First-principles data

w-aluminium nitride, native nitrogen interstitial, charge +1, spin 1, about Cs symmetry, nucleus: Al with 4 N at 1.84 to 1.89 Å, 1.89 Å from the atom with the most spin, mean of 2 alike by HSE06 hybrid DFT -> ²⁷Al CQ 13.2 MHz, asymmetry parameter of the electric-field-gradient (EFG) tensor 0.18, spin-up minus spin-down electron count in the atom's Voronoi cell 0.026 electrons, integrated s spin density inside the atomic PAW sphere 0.005 electrons, PAW-sphere p spin population of the atom 0.013 electrons, d contribution to the site's PAW-sphere spin magnetisation 0.010 electrons
zinc-blende cadmium(II) sulfide in F-43m, cubic, hydrogen atom occupying a sulfur lattice site by DD-RSH-CAM (remark: a charge may not be stable; this method missed its lab check) -> minimum stable charge q_min -1 e
S solute occupying an interstitial site at a Σ75 (3 -4 0)/(2 -11 10) asymmetric boundary in bcc Mo, θ = 52.2°, 93 sites prescreened with a machine-learned potential, this one at rank 1 from the most stable, 0.67 solute atoms per square nanometre by LAK + Landauer transport (remark: the same calculation in r2SCAN missed its lab check on pure metals' clean boundaries) -> solute contribution to the specific grain boundary resistance 0.021 fΩ m², ASR (area-specific resistance) 1.02 fΩ m², mean probability of electron backscattering into the (3 -4 0) grain for incidence from that grain 54.0 %, mean probability of electron backscattering into the (2 -11 10) grain for incidence from that grain 53.3 %, areal Landauer conductance 0.5264 ×10¹⁵ S/m²
gas-phase reaction AlH2(CH3CH(CH3)O) → AlH(CH3CH(CH3)O) + H by a collision-limit estimate on ωB97M(2)//PBE0-D3(BJ) with Lindemann falloff (remark: not checked against measurements) -> upper bound on the rate constant as log10(k/s⁻¹), 300 °C, 100 Pa N2 -15.7
gaseous InCl2(OPh), name: dichloro(phenoxo)indium by r²SCAN-D4//ωB97X-D3(BJ) (remark: not checked against measurements) -> ionization energy without geometry relaxation 8.32 eV, adiabatic ionization energy (AIE) 7.83 eV, vertical electron affinity (VEA) 1.17 eV, adiabatic EA 2.64 eV, vertical electron detachment energy of the anion 3.41 eV
a-InGaZnO4 (low density, 4.75 g/cc), O atom (of a hydroxyl; neighbours Zn at 2.00 Å (which has 4 O), Ga at 2.17 Å (5 O), In at 2.17 Å (5 O); H at 0.977 Å; 0.98 Å from the defect) at interstitial H (charge -1; as a hydroxyl; nearest metals Zn at 2.3 Å, In at 2.6 Å, In at 2.7 Å, In at 2.8 Å and Ga at 2.9 Å) by r2SCAN meta-GGA (remark: not checked against measurements; a learned potential made the glass; metals trap two of the electrons, and in HSE06 such forms are almost never as stable as charge +1; includes a lasting rearrangement of the glass; without the cell's charged background, about 0.2 eV higher per unit of positive charge; with the core hole its sign may differ) -> initial-state O 1s core-level shift (CLS) from the mean O binding energy in the defect-free film 0.64 eV, initial-state contribution to the O 1s binding energy shift, referenced to the same atom with no defect present 0.22 eV
pseudomorphic Ti film on Au(111) by rev-vdW-DF2 (remark: the same calculation in r2SCAN+rVV10 missed its lab check on wetting) -> layer 1 addition energy per atom, relative to the equilibrium bulk metal (negative: wets) 0.30 eV, incremental formation energy per atom of layer 2 vs. unstrained bulk metal -0.25 eV, incremental formation energy per atom of layer 3 vs. unstrained bulk metal 0.08 eV, Δγ for the first monolayer, bulk-metal reference 0.64 J/m2, Eb per atom at 1 ML vs. free atoms (positive = bound) 5.09 eV, energy per atom to bury the first monolayer beneath the top substrate layer -1.00 eV
a-In-Zn-O (cation ratio In:Zn = 1:5), O atom (bonded to 1 In and 3 Zn; 2.98 Å from the defect) at an O vacancy (charge +2; the missing O was bonded to 4 Zn; nearest metals Zn at 1.9 Å, Zn at 2.0 Å, Zn at 2.1 Å, Zn at 2.5 Å and Zn at 2.9 Å) by r2SCAN meta-GGA (remark: not checked against measurements; a learned potential made the glass; without the cell's charged background, about 0.2 eV higher per unit of positive charge; with the core hole its sign may differ) -> initial-state O 1s core-level shift (CLS) from the mean O binding energy in the defect-free film 0.29 eV, initial-state contribution to the O 1s binding energy shift, referenced to the same atom with no defect present -0.01 eV
scission of surface-bound CH3C(C)CCH into surface-bound CH3CC and CHC on Ru(0001) by harmonic transition-state theory on optB88-vdW//rev-vdW-DF2 (remark: the same calculation in rev-vdW-DF2 missed its lab check on barriers) -> decadic logarithm of the forward rate coefficient in s⁻¹ at 200 °C 0.0, decadic logarithm of the forward rate coefficient in s⁻¹ at 300 °C 2.3, decadic logarithm of the forward rate coefficient in s⁻¹ at 400 °C 4.0, 300 °C reverse rate constant per site at unit coverages, log10(k/s⁻¹) 2.1
amorphous In-Ga-Zn-O (In:Ga:Zn = 1:1:4), O atom (bonded to 1 In, 1 Ga and 2 Zn; 3.34 Å from the defect) at interstitial H (charge +1; as a hydroxyl; nearest metals Ga at 2.4 Å, Zn at 2.6 Å, In at 2.6 Å, Ga at 3.1 Å and Ga at 3.5 Å) by r2SCAN meta-GGA (remark: not checked against measurements; a learned potential made the glass; without the cell's charged background, about 0.2 eV higher per unit of positive charge; with the core hole its sign may differ) -> initial-state O 1s core-level shift (CLS) from the mean O binding energy in the defect-free film 0.81 eV, initial-state contribution to the O 1s binding energy shift, referenced to the same atom with no defect present 0.08 eV
NaCl-type Al0.75Sc0.25N with Ga substituting 16.7% of the cations, fully relaxed Al28Sc12Ga8N48 supercell, one special quasi-random structure by r²SCAN+rVV10 (remark: this method missed its lab check) -> total energy difference with respect to the wurtzite phase 241.1 meV per formula unit
gas-phase reaction Al(CH3CH(CH3)O)(C2H5)2 → AlH(CH3CH(CH3)O)(C2H5) + C2H4 by rev-vdW-DF2//PBE0-D3(BJ) (remark: the same calculation in ωB97M-V missed its lab check) -> reaction enthalpy at 298 K 112.2 kJ mol⁻¹